Computed values

crystal & symmetry & theory & minimum anti-site pair energy [eV] \\
\hline
LaRhS$_3$ & Pnma & r2SCAN+rVV10 & 3.87 \\